With TASK, we obtain for nitrogen on the oxygen site near the interface of a-HfO₂ on a-SiO₂ (0.7 Å from interface 1 in a-HfO₂, coordinated by 1 Hf and 1 Si) (remark: one site in one model; the same calculation in HSE06 missed its lab check) an effective correlation energy U (charge 0) of -0.01 eV.

With HSE06, we obtain for a V_As–F complex near the Al₂O₃/cation-terminated In₀.₅Ga₀.₅As(001) interface (2.0 Å into In₀.₅Ga₀.₅As from interface 1 (cation-terminated top (001) face of In₀.₅Ga₀.₅As, in contact with Al₂O₃)) (remark: one site in one model; a metastable level; its depth differs with its charge; this method missed its lab check) a transition level above valence band of In0.5Ga0.5As (+2/+1) of 0.39 eV.

Calculations on CH₃CH₂OH on Rh(111) with 3.0 preadsorbed CH₂CHCH₂ per nm² (1.01 nm² of surface per periodic cell) with RPBE//rev-vdW-DF2 (remark: the same calculation in rev-vdW-DF2 missed its lab check on clean surfaces) yield an adsorption energy (negative if bound) of 0.32 eV.

Calculations on the band of the Si-O stretch of OH bonded to Si (mixed with the motion of the slab's own bonds; the lower in wavenumber of 2 such; 3 modes per cell) on amorphous SiO2 with 4.1 OH per nm² (1.5 nm² cell) with rev-vdW-DF2 (remark: not checked against measurements; one small patch, and a learned potential made the glass) yield an infrared intensity (per cell, field normal to the surface) of 50 km/mol.

Calculations on polar orthorhombic (Pca21) HfO2 with Ba on 3.12% of the cation sites and W on 3.12% of the cation sites (stress-free, one quasi-random Hf30BaWO64 cell, uniform polarization reversal through the tetragonal structure) with PBEsol (remark: the same calculation in r2SCAN+rVV10 missed its lab check; the tetragonal structure is distorted; real films switch at far lower fields) yield an intrinsic coercive field from the path's steepest slope (forward) of 11.4 MV/cm and an intrinsic coercive field from the path's steepest slope (backward) of 14.6 MV/cm.

Calculations on an N atom (in C4H12NSi; bonded to 2 C and Si) of the adsorbed product of the step O-H* + SiH2(NEt2)2 → O-SiH2(NEt2)* + HNEt2 on wurtzite ZnO(101̄0) hydroxylated to 3.0 terminal and 3.0 bridging OH plus 3.0 adsorbed H₂O per nm² (surface coverage 0.75 nm⁻²) with HSE06 ΔSCF on r2SCAN+rVV10 geometries (remark: not checked against measurements; the product may have lower forms) yield a core-level N 1s binding-energy shift (relative to N bonded to 2 C and Si in gaseous SiH2(NEt2)2) of -0.76 eV.

Calculations on the dissociation of adsorbed TiBr into adsorbed Ti and Br on the Al-terminated Al₃Ti(110) surface precovered with 5.7 Al(CH₃) per nm² (1.4 nm² of surface per periodic cell) with optB88-vdW//rev-vdW-DF2 (remark: the same calculation in rev-vdW-DF2 missed its lab check on clean surfaces' barriers; the layer has a lower arrangement that the search missed; the barrier may be too high, as the path starts above the reactants' lowest state; the saddle has no imaginary mode on a rigid slab; counts from the reactant's rearranged layer; the top may be too high, as its layer is in a higher form than the reactant's; the search may have missed a lower arrangement of the layer) yield an energy of the transition state less that on the clean surface, both relative to the gas of -0.51 eV.

Calculations on a surface Zn atom (bonded to 3 S, and to Cl of the adsorbate; 0.3 Å below the adsorbate-free surface's top heavy atom) beside intact adsorbed SiMe3Cl on bare zinc-blende ZnS(110) (surface coverage 0.82 nm⁻²) with HSE06 ΔSCF on r2SCAN+rVV10 geometries (remark: its lab check passed, but had no case like this; its calibration, in a metal, may not carry over) yield a core-level Zn 2p3/2 binding energy (from the vacuum level of the adsorbate-free surface, calibrated to one measured line) of 1027.43 eV.

Calculations on the band of the skeletal bend at O bonded to C and two Ru (mixed with the Ru-C stretch of CH2 bonded to O and Ru; one mode per cell) at the reacting site after the step OMe* → H2C=O* + H* (earlier: OMe is adsorbed alone) on adsorbate-free Ru(0001) (cell covering 1.0 square nanometres) with rev-vdW-DF2 (remark: such values missed their lab check in r2SCAN+rVV10; the product may have lower forms) yield a harmonic wavenumber of 485 cm-1.

With r2SCAN+rVV10, we obtain for an isolated slab with 6 metal-atom layers built from bulk P21/c ZrO₂ in the (001) orientation (2×1 supercell, non-passivated, 1 Al_Zr and 1 F_O in each 54 Å² cell, dopants placed in the second cation layer) (remark: not checked against measurements) a mean change on doping in the bond vectors of cation layer 1 (counted from the face near the dopants) of 0.25 Å, a mean change on doping in the bond vectors of cation layer 2 (counted from the face near the dopants) of 0.26 Å, a mean change on doping in the bond vectors of cation layer 3 (counted from the face near the dopants) of 0.06 Å, a mean change on doping in the bond vectors of cation layer 4 (counted from the face near the dopants) of 0.02 Å, a mean change on doping in the bond vectors of cation layer 5 (counted from the face near the dopants) of 0.01 Å and a mean change on doping in the bond vectors of cation layer 6 (counted from the face near the dopants) of 0.01 Å.

Calculations on an O atom (bonded to 3 In; 3.92 Å from the defect) at an O vacancy holding one H (charge +1; as H on metal; the missing O was bonded to 4 In; nearest metals In at 2.1 Å, In at 2.3 Å, In at 2.5 Å, In at 2.6 Å and Ga at 3.3 Å) in amorphous In-Ga-Zn oxide (In:Ga:Zn = 4:1:1) with HSE06 on r2SCAN geometries (remark: such values missed their lab check; a learned potential made the glass) yield a quadrupole coupling C_Q of ¹⁷O of 4.35 MHz.

With r2SCAN-D4/SMD//B3LYP-D4, we obtain for the F⁻-mediated oxidation of the Si-Si linkage of cluster SiH(SiH₃)(OH)-SiH₃ (silicon model) by H₂O₂ in H2O (1 mol dm⁻³ preassociated etchant, 3 further water molecules treated explicitly, oxidation in more than one elementary step) (remark: this method missed its lab check) a Gibbs energy barrier at 25 °C (largest rise from the reactants or any minimum reached first) of 61.4 kJ/mol and a log10 of the Eyring rate per bond in s⁻¹ (25 °C, 1 mol/L of preassociated etchant) of 2.0.

Calculations on an In atom (bonded to 6 O; 3.60 Å from the defect) at an O vacancy holding one H (charge +1; as H on metal; the missing O was bonded to 4 In; nearest metals In at 1.9 Å, In at 2.1 Å, In at 2.4 Å, In at 2.6 Å and In at 3.3 Å) in amorphous InZnO_x (In/Zn = 2/1) with r2SCAN (remark: not checked against measurements; a learned potential made the glass; without the cell's charged background, about 0.2 eV higher per unit of positive charge; with the core hole its sign may differ) yield an initial-state In 1s binding-energy shift (relative to its element's mean in the defect-free film) of 0.06 eV and an initial-state In 1s binding-energy shift (relative to the same atom without the defect) of 0.12 eV.

Calculations on F interstitial defect in amorphous Ga₂O₃ (per-site values, averaged) with HISS + transition-state theory with r2SCAN prefactors (remark: a learned potential made the glass; not checked against measurements; a lower hop is often missed; one hop doesn't show how mobile it is) yield a log10 of the lowest-barrier hop's rate per second (charge -1, F moves to another place, at 100 °C) of -0.4, a log10 of the lowest-barrier hop's rate per second (charge -1, F moves to another place, at 250 °C) of 3.4 and a log10 of the lowest-barrier hop's rate per second (charge -1, F moves to another place, at 400 °C) of 5.5.

Calculations on an O atom (bonded to 2 In and 1 Ga; 3.13 Å from the defect) at an O vacancy (charge 0; the missing O was bonded to 2 In and 2 Ga; nearest metals Ga at 1.7 Å, Ga at 1.8 Å, In at 2.0 Å, In at 2.4 Å and In at 3.5 Å) in amorphous InGaZnO_x (In/Ga/Zn molar ratio 3/2/1) with HSE06 on r2SCAN geometries (remark: such values missed their lab check; a learned potential made the glass; includes a lasting rearrangement of the glass) yield a quadrupole coupling C_Q of ¹⁷O of 5.98 MHz.

With PBE0-D3(BJ)//ωB97X-D3(BJ), we obtain for the insertion channel of the gas-phase SiHCl + Pt(CH₃)₂(CO)₂ reaction leading to Pt(SiHClCH₃)(CH₃)(CO)₂ (remark: the same calculation in ωB97M-V missed its lab check on transition metals' reaction enthalpies) a reaction enthalpy at 298 K of -300.9 kJ/mol.

With r2SCAN+rVV10, we obtain for the reaction Si-H + HCl → Si-Cl + H2 of one molecule with one Si-H bond in silicon-rich hydrogenated amorphous silicon nitride (SiN:H) with 13% H (modelled as Si52N56H16) (at one 1.48 Å bond picked as typical, with the attacked Si bonded to 1 H, 2 N and 1 Si, and the leaving H to 1 Si, at the transition state) (remark: the glass is a bond-switching model; the highest of 2 saddles; a higher saddle may lie on the way) an imaginary wavenumber with the rest of the glass held still of 111 cm-1, a distance from the attacked Si to the leaving H of 2.47 Å, a distance from the attacked Si to the molecule's Cl of 3.15 Å, a distance from the molecule's Cl to the transferred H of 2.37 Å and a distance from the leaving H to the transferred H of 0.76 Å.

With optB86b-vdW on r2SCAN geometries, we obtain for vacancy-assisted vanadium migration in Ru₂Al₃ in I4/mmm (replacing aluminum, with an aluminum-site vacancy as its partner) (remark: not checked against measurements; activation energies built on it missed their lab check) a migration barrier (within the (001) plane) of 1.11 eV, a upper bound on the migration barrier (in all three dimensions) of 3.50 eV and a top of the highest hop in which the guest moves (above the lowest guest-vacancy pair) of 1.11 eV.

With r2SCAN, we obtain for an O atom (bonded to 3 Ga; 3.02 Å from the defect) at an O vacancy (charge 0; the missing O was bonded to 3 Ga; nearest metals Ga at 1.4 Å, Ga at 1.6 Å, Ga at 2.8 Å, Ga at 3.2 Å and Ga at 3.4 Å) in amorphous InGaO_x (In/Ga = 1/5) (remark: not checked against measurements; a learned potential made the glass; with the core hole its sign may differ) an initial-state O 1s binding-energy shift (relative to its element's mean in the defect-free film) of 0.47 eV and an initial-state O 1s binding-energy shift (relative to the same atom without the defect) of 0.06 eV.

With r2SCAN on r2SCAN+rVV10 geometries, we obtain for a C atom (in a molecule with no bond to the surface; bonded to 3 H and C; one of 3 alike) of intact adsorbed dicobalt hexacarbonyl tert-butylacetylene on hydroxylated α-Al₂O₃(0001) slab carrying 15.3 bridging OH groups per square nanometer of surface (surface coverage 0.73 nm⁻²) a Bader charge of C (ground state) of -0.03 e, a Bader charge of C (with the core hole, counting its charge) of -1.10 e, an adsorbate's gain of Bader electrons with the core hole (which overstates the charge transfer) of 0.05 and a range of the initial-state C 1s shifts over the like atoms (highest less lowest) of 0.18 eV.

Calculations on an In atom (with a share of the trapped electrons; neighbours O at 2.13, 2.15, 2.31 and 2.49 Å; nearest metal Zn at 2.71 Å; 1.71 Å from the defect) at an O vacancy with one H 3.9 Å away (charge -1; as H on metal; the missing O was bonded to 1 In and 3 Zn; the metals nearest to the vacant site are In at 1.7 Å, Zn at 1.8 Å, In at 2.4 Å, In at 2.5 Å and Zn at 3.2 Å) in amorphous InZnO_x (In/Zn = 1/2) with r2SCAN ΔSCF (remark: not checked against measurements; a learned potential made the glass; it may ionize in a larger cell; metals trap two of the electrons, and in HSE06 such forms are almost never as stable as charge +1; includes a lasting rearrangement of the glass; without the cell's charged background, about 0.2 eV higher per unit of positive charge) yield a core-level In 3d binding-energy shift (relative to its element's mean in the defect-free film) of -0.12 eV.

Calculations on a surface Ta atom (bonded to 5 N, and to C of the adsorbate; 0.5 Å below the adsorbate-free surface's top heavy atom; one of 4 alike) beside intact adsorbed MgCp2 on structurally distorted (100)-oriented cubic TaN with a bare surface (surface coverage 0.65 nm⁻²) with PBEsol ΔSCF on r2SCAN+rVV10 geometries (remark: its lab check passed, but had no case like this; the thin slab distorts; the surface is metastable, as it has a lower form; partly dissociated, with a bond stretched by over 18%; the slab is probably too thin, so it may be 0.4 eV off) yield a core-level Ta 4f7/2 binding-energy shift (relative to the substrate's own line) of -0.36 eV.

With r2SCAN on HSE06 geometries, we obtain for a Be–vacancy defect pair (BeAl–VN) in wurtzite AlN in P6₃mc (charge +1, spin 1/2, about Cs symmetry, nucleus: N with 4 Al at 1.84 to 1.91 Å, 1.84 Å from the atom with the most spin, mean of 2 alike) a quadrupole coupling eQVzz/h of ¹⁴N of 0.35 MHz and a net spin on the atom (in its Voronoi cell) of 0.032 electrons.

Calculations on a N–Zn defect pair (NO–ZnCu) in cuprite Cu₂O (charge 0, C3v symmetry, local vibrational mode: the highest of 2, mainly a stretch of Zn-N) with r2SCAN yield a share of the mode's kinetic energy (on the defect's N) of 0.67, a share of the mode's kinetic energy (on a Zn 1.83 Å from the defect's N) of 0.18, a share of the mode's kinetic energy (on a nearby O) of 0.10 and an angle of the motion from a ⟨111⟩ direction (for the defect's N) of 7 degrees.

Calculations on Mo/Mg(0001) (single adatom, B step, triangular microfacet) with transition-state theory on RPBE with r2SCAN+rVV10's prefactor (remark: the same calculation in r2SCAN+rVV10 missed its lab check on barriers; the adatom is metastable, as it's lower once it enters or rearranges the surface; functionals disagree on its spin) yield a rate per path of hopping along the step's foot (25 °C) of 1.1e+09 s⁻¹, a rate per path of hopping along the step's foot (100 °C) of 4.8e+09 s⁻¹, a rate per path of hopping along the step's foot (250 °C) of 2.5e+10 s⁻¹ and a rate per path of hopping along the step's foot (400 °C) of 6.2e+10 s⁻¹.

Calculations on Al-site Cd (CdAl) in MgAl₂O₄ spinel in Fd3̄m (chemical potentials referenced to the elemental phases) with rev-vdW-DF2 with HSE06 band edges (remark: not converged with the cell's size; not checked against measurements) yield a formation energy with Fermi level in mid gap of 6.48 eV and a most stable charge with Fermi level in mid gap of -1 e.

Calculations on the aqueous cleavage of the Si-N bond of Si(NH2)3-NH2 (a cluster model of silicon nitride) by HF (2 further explicit waters, etchant at 1 mol/L, associative path) with PBE0-D3(BJ)/SMD//B3LYP-D4 (remark: this method missed its lab check; ωB97M-V's Si-N barriers are far below those from measured etch rates) yield a Gibbs energy barrier at 25 °C (largest rise from the reactants or any minimum reached first) of 18.8 kJ/mol and a log10 of the Eyring rate per bond in s⁻¹ (25 °C, 1 mol/L of etchant) of 9.5.

With LAK on r2SCAN geometries, we obtain for InAs (F-43m) at a substitutional Sc doping level of 2.8×10²⁰ cm⁻³ (In-site dopant fraction x = 1.56%) (neutral dopants in a periodic supercell, lattice constants fixed at the undoped r2SCAN+rVV10 values, without SOC) (remark: not checked against measurements) a mean energy of the second-lowest Sc d level in the conduction band (above the valence band edge) of 2.40 eV, a bottom of the second-lowest Sc d level in the conduction band (above the valence band edge) of 2.36 eV, a top of the second-lowest Sc d level in the conduction band (above the valence band edge) of 2.56 eV, a filling of the second-lowest Sc d level in the conduction band of 0.0 % and a share on Sc of the second-lowest Sc d level in the conduction band of 44 %.

Calculations on an O atom (bonded to 2 Ga and 1 Zn at 1.83 to 2.09 Å) in amorphous GaZnO_x (Ga/Zn = 2/1) (defect-free quenched configuration #8) with r2SCAN with semicore states (remark: such values missed their lab check; a learned potential made the glass) yield a quadrupole coupling C_Q of ¹⁷O of -4.62 MHz.

Calculations on Ge on Ga's site next to Sc on Ga's site in wurtzite GaN in P63mc (charge +1, atom: Sc with 4 N at 2.05 to 2.10 Å, part of the defect) with r2SCAN yield a Bader charge of Sc (ground state) of 1.88 e.

Calculations on Mg on Zr's site in monoclinic ZrO2 in P21/c (net spin 0 μB at charge 0 and 1 μB at charge -1) with DD-r2SCAN (remark: one charge is never the lowest (negative U); such values missed their lab check) yield a vertical emission energy if radiative (electron capture at charge 0) of 0.11 eV.

With ωB97M-V//r2SCAN+rVV10, we obtain for the ligand transfer F* + Al(CH3)3 → CH3* + AlF(CH3)2, which hands CH3 to a top La atom (originally bonded to 9 F; already with 2 CH3 in place of as many F) on LaF₃(0001) surface (simulation cell with a 1.33 nm² cross-section parallel to the surface) (remark: r2SCAN+rVV10 missed its lab check on barriers; a higher saddle may lie on the way; the barrier may be largely the molecule's release from another site; the ligand ends on another atom) an overall barrier (largest rise from any state to a later one, desorption included) of 2.41 eV.